First-principles data

At the RPBE//rev-vdW-DF2 level, the reaction Rh(hfac)(CO)2* → Rh(CO)2* + hfac* on Rh(111) precovered with 0.6 hfac per nm² (1.57 nm² cell, hfac: hexafluoroacetylacetonate) (remark: the saddle is mainly another motion than the bond's breaking) shows an activation barrier from the adsorbed reactant of 0.88 eV, an energy of the transition state relative to the gas-phase reactant of 0.93 eV and an energy of the transition state less that on the clean surface, both relative to the gas of 0.46 eV.